First-principles data

Q: What does DFT-PBEsol give for Al-site Sc in chalcopyrite silver aluminum selenide (1 in 10)?
A: The substitution energy is -1.36 eV.